With transition-state theory on rev-vdW-DF2//r2SCAN+rVV10 (no better than guessing on published processes), we obtain for the initial uptake of Hf(NO3)4 with no inhibitor on bare Cu(111) as against amorphous HfO2 with 6.7 × 10¹⁴ OH/cm² (precursor at 10 Pa) (remark: this method missed its lab check on sticking probabilities; first steps on ideal surfaces, not a film's selectivity; one patch of a glass that a learned potential made; this approach missed its lab check on selectivity; uptake on Cu(111) may be too high; uptake on HfO2 may be too high) an orders of magnitude by which uptake on Cu(111) is faster than on HfO2 at 150 °C of 0.0, an orders of magnitude by which uptake on Cu(111) is faster than on HfO2 at 250 °C of 0.0 and an orders of magnitude by which uptake on Cu(111) is faster than on HfO2 at 350 °C of 0.1.